Simulation summary

KCuO2(010) covered by NbP(001) | r2SCAN+rVV10 with HSE06 band edges (remark: this method failed a lab check: a barrier's change between two metals on one substrate) | electron barrier 0.386 eV | hole barrier 2.56 eV
Fm-3m Pd(111) on Fd-3m C(111), fit 2 | r2SCAN+rVV10 with HSE06 band edges (remark: this method failed a lab check: a barrier's change between two metals on one substrate) | electron barrier 4.07 eV | hole barrier 1.24 eV; vs lab value: Pd on C (diamond): Schottky barrier for holes -0.27 eV (hydrogen-terminated surface)
ZnAl2O4(110) covered by ZrTe3(10-1), lattice match 4 | r2SCAN+rVV10 with HSE06 band edges (remark: this method failed a lab check: a barrier's change between two metals on one substrate) | electron barrier 1.93 eV | hole barrier 4.11 eV
CuGaTe2(110) covered by Al(110) | r2SCAN+rVV10 with HSE06 band edges (remark: this method failed a lab check: a barrier's change between two metals on one substrate) | electron barrier 0.842 eV | hole barrier 0.358 eV
InGa3N4(010) [wurtzite (11-20)] covered by SrMg(111) | r2SCAN+rVV10 with HSE06 band edges (remark: this method failed a lab check: a barrier's change between two metals on one substrate) | electron barrier 0.337 eV | hole barrier 1.85 eV
P42/mnm CoGa3(100) on F-43m CdSe(110), fit 2 | r2SCAN+rVV10 with HSE06 band edges (remark: this method failed a lab check: a barrier's change between two metals on one substrate) | electron barrier 0.0490 eV | hole barrier 1.34 eV
Ta/InAlAs2(001) | r2SCAN with HSE06 band edges (remark: this method failed a lab check: a barrier's change between two contacts on one III–V crystal; this method failed a lab check: a barrier's change between two nitrides or other such compounds on Si or Ge) | electron barrier 0.512 eV | hole barrier 0.848 eV
Fm-3m HoAs(100) on F-43m InSb(100) | r2SCAN+rVV10 with HSE06 band edges (remark: this method failed a lab check: a barrier's change between two metals on one substrate; 4f levels left out) | electron barrier 0.148 eV | hole barrier -0.0597 eV
MgAl2O4(110) covered by Na(110) | r2SCAN+rVV10 with HSE06 band edges (remark: this method failed a lab check: a barrier's change between two metals on one substrate) | electron barrier 2.37 eV | hole barrier 4.90 eV
LuTaO4(11-1) covered by Mn2Au(001) | r2SCAN+rVV10 with HSE06 band edges (remark: this method failed a lab check: a barrier's change between two metals on one substrate) | electron barrier 1.22 eV | hole barrier 4.49 eV
Cu2ZnSiTe4(001) covered by RuAl(100) | r2SCAN+rVV10 with HSE06 band edges (remark: this method failed a lab check: a barrier's change between two metals on one substrate) | electron barrier 0.202 eV | hole barrier 0.676 eV
Sm2O2S(01-11) covered by Mg(10-11) | r2SCAN+rVV10 with HSE06 band edges (remark: this method failed a lab check: a barrier's change between two metals on one substrate; 4f levels left out) | electron barrier 1.02 eV | hole barrier 2.92 eV
TeO3(0001) covered by Ag(111) | r2SCAN+rVV10 with HSE06 band edges (remark: this method failed a lab check: a barrier's change between two metals on one substrate) | electron barrier -0.103 eV | hole barrier 3.25 eV
Ir(001) deposited on rutile-type SiO2(100) | r2SCAN+rVV10 with HSE06 band edges | electron barrier 3.35 eV
Y6WO12(10-11) covered by FeNi(101) | r2SCAN+rVV10 with HSE06 band edges (remark: this method failed a lab check: a barrier's change between two metals on one substrate) | electron barrier 0.856 eV | hole barrier 3.56 eV
BaTe(100) covered by Cu(100) | r2SCAN+rVV10 with HSE06 band edges (remark: this method failed a lab check: a barrier's change between two metals on one substrate) | electron barrier 0.316 eV | hole barrier 1.73 eV
Sc3Si5 on GaP(110) | r2SCAN with HSE06 band edges (remark: this method failed a lab check: a barrier's change between two contacts on one III–V crystal; this method failed a lab check: a barrier's change between two nitrides or other such compounds on Si or Ge) | electron barrier 0.985 eV | hole barrier 1.25 eV
C2/m CuAl(001) on Pm-3m Ca3PN(110) | r2SCAN+rVV10 with HSE06 band edges (remark: this method failed a lab check: a barrier's change between two metals on one substrate) | electron barrier 1.33 eV | hole barrier 0.290 eV
SrAgP(10-10) covered by YRh2(111) | r2SCAN+rVV10 with HSE06 band edges (remark: this method failed a lab check: a barrier's change between two metals on one substrate) | electron barrier 0.924 eV | hole barrier 0.0187 eV
SrS(100) covered by Cu(110), lattice match 2 | r2SCAN+rVV10 with HSE06 band edges (remark: this method failed a lab check: a barrier's change between two metals on one substrate) | electron barrier 0.779 eV | hole barrier 2.64 eV
Fm-3m Pt(111) on Pnma SrZnO2(001) | r2SCAN+rVV10 with HSE06 band edges (remark: this method failed a lab check: a barrier's change between two metals on one substrate) | electron barrier 1.30 eV | hole barrier 2.55 eV
1L MoSSe (Se side down)/Td-MoTe2 | r2SCAN+rVV10 with HSE06 band edges (remark: this method failed a lab check: a barrier's change between two contacts, against spectra) | electron barrier 1.06 eV | hole barrier 0.883 eV
BiFeO3(11-20) covered by NiAl(110) | r2SCAN+rVV10 with HSE06 band edges (remark: this method failed a lab check: a barrier's change between two metals on one substrate) | electron barrier 1.50 eV | hole barrier 1.88 eV
Ni(001) on Ta2O5(100) (B-type pentoxide structure) | r2SCAN+rVV10 with HSE06 band edges | electron barrier 0.990 eV
P63/mmc Hf(0001) on I-42m Cu2ZnSiTe4(103), fit 3 | r2SCAN+rVV10 with HSE06 band edges (remark: this method failed a lab check: a barrier's change between two metals on one substrate) | electron barrier 0.758 eV | hole barrier 0.121 eV
BaCu4S3(010) covered by As(0001) | r2SCAN+rVV10 with HSE06 band edges (remark: this method failed a lab check: a barrier's change between two metals on one substrate) | electron barrier 0.347 eV | hole barrier 0.519 eV
Pm-3m TbZn(111) on P-3m1 Ag2BaS2(0001) | r2SCAN+rVV10 with HSE06 band edges (remark: this method failed a lab check: a barrier's change between two metals on one substrate; 4f levels left out) | electron barrier 0.112 eV | hole barrier 1.88 eV
PtGe/InAlAs2(110) | r2SCAN with HSE06 band edges (remark: this method failed a lab check: a barrier's change between two contacts on one III–V crystal; this method failed a lab check: a barrier's change between two nitrides or other such compounds on Si or Ge) | electron barrier 0.616 eV | hole barrier 0.745 eV
Ba3In2O6(001) covered by TaS2(0001) | r2SCAN+rVV10 with HSE06 band edges (remark: this method failed a lab check: a barrier's change between two metals on one substrate) | electron barrier 1.59 eV | hole barrier 0.524 eV
Ru/AlSb(001) | r2SCAN with HSE06 band edges (remark: this method failed a lab check: a barrier's change between two contacts on one III–V crystal; this method failed a lab check: a barrier's change between two nitrides or other such compounds on Si or Ge) | electron barrier 0.914 eV | hole barrier 0.657 eV
MgAl2O4(110) covered by Zr(10-11), lattice match 2 | r2SCAN+rVV10 with HSE06 band edges (remark: this method failed a lab check: a barrier's change between two metals on one substrate) | electron barrier 2.31 eV | hole barrier 4.96 eV
hexagonal MoS2(0001) covered by V(110), lattice match 2 | r2SCAN+rVV10 with HSE06 band edges (remark: this method failed a lab check: a barrier's change between two metals on one substrate) | electron barrier 0.761 eV | hole barrier 0.685 eV